Within r2SCAN meta-GGA, Cu2SnS3 in Cmc21 is found to have a permittivity at 633 nm (ε1) of 9.5 and a permittivity at 633 nm (ε2) of 7.3.

Within r2SCAN meta-GGA, GaPd₂Y in R3̄m is found to have a permittivity at 633 nm (ε1) of -3.0 and a permittivity at 633 nm (ε2) of 9.3.

Within r2SCAN+rVV10, FHSe in P1 is found to have a permittivity at 633 nm (ε1) of 1.8 and a permittivity at 633 nm (ε2) of 14.

Within r2SCAN+rVV10, PbTe₃ in I4/mmm is found to have a permittivity at 633 nm (ε1) of -0.66 and a permittivity at 633 nm (ε2) of 27.

Within r2SCAN meta-GGA, AlCo₄S₈ in F4̄3m is found to have a permittivity at 633 nm (ε1) of 12 and a permittivity at 633 nm (ε2) of 15.

D03 TaW₃ was studied in r2SCAN meta-GGA, where its permittivity at 633 nm (ε1) equals -4.7 and its permittivity at 633 nm (ε2) equals 22.

Within r2SCAN meta-GGA, GeNi₂Zn₃ in Fd3̄m is found to have a permittivity at 633 nm (ε1) of -3.7 and a permittivity at 633 nm (ε2) of 30.

CuFe₂Ti₃ in P4/mmm was studied in r2SCAN meta-GGA, where its permittivity at 633 nm (ε1) equals 2.3 and its permittivity at 633 nm (ε2) equals 20.

Co₃Ti₇ in P6₃mc was studied in r2SCAN meta-GGA, where its permittivity at 633 nm (ε1) equals -0.72 and its permittivity at 633 nm (ε2) equals 28.

NiPdPt in Cmcm was studied in r2SCAN meta-GGA, where its permittivity at 633 nm (ε1) equals -15 and its permittivity at 633 nm (ε2) equals 23.

Within r2SCAN meta-GGA, NiSrZn₂ in R3̄m is found to have a permittivity at 633 nm (ε1) of -4.0 and a permittivity at 633 nm (ε2) of 11.

Within r2SCAN meta-GGA, MnPt2Zn in P4/mmm is found to have a permittivity at 633 nm (ε1) of -4.5 and a permittivity at 633 nm (ε2) of 21.

Within r2SCAN meta-GGA, GaGe₄Ru₅ in P4/mmm is found to have a permittivity at 633 nm (ε1) of 5.9 and a permittivity at 633 nm (ε2) of 14.

AuC₂InNb₄ in P6̄m2 was studied in r2SCAN meta-GGA, where its permittivity at 633 nm (ε1) equals -0.91 and its permittivity at 633 nm (ε2) equals 22.

As₂BaCuNi in I4̄m2 was studied in r2SCAN meta-GGA, where its permittivity at 633 nm (ε1) equals 0.37 and its permittivity at 633 nm (ε2) equals 6.7.

Within r2SCAN meta-GGA, BiMg₄Sn₃Sr₂ in P4̄m2 is found to have a permittivity at 633 nm (ε1) of 16 and a permittivity at 633 nm (ε2) of 16.

Ta2Nb5Sn in I4/mmm was studied in r2SCAN meta-GGA, where its permittivity at 633 nm (ε1) equals -8.2 and its permittivity at 633 nm (ε2) equals 20.

AgPt₂Zr in I4/mmm was studied in r2SCAN meta-GGA, where its permittivity at 633 nm (ε1) equals 9.1 and its permittivity at 633 nm (ε2) equals 26.

Within r2SCAN meta-GGA, GaLi₂Zn in F4̄3m is found to have a permittivity at 633 nm (ε1) of -6.6 and a permittivity at 633 nm (ε2) of 1.7.

CuLa₂Rh₂ in Immm was studied in r2SCAN meta-GGA, where its permittivity at 633 nm (ε1) equals 5.4 and its permittivity at 633 nm (ε2) equals 19.

NiZr₅ in P4/mmm was studied in r2SCAN meta-GGA, where its permittivity at 633 nm (ε1) equals -5.9 and its permittivity at 633 nm (ε2) equals 19.

Al₆CaNi in P4/mmm was studied in r2SCAN meta-GGA, where its permittivity at 633 nm (ε1) equals 5.2 and its permittivity at 633 nm (ε2) equals 19.

Within r2SCAN meta-GGA, B₂Nb in I4₁/amd is found to have a permittivity at 633 nm (ε1) of -24 and a permittivity at 633 nm (ε2) of 15.

Y5As4Te in C2/m was studied in r2SCAN+rVV10, where its permittivity at 633 nm (ε1) equals 10 and its permittivity at 633 nm (ε2) equals 6.1.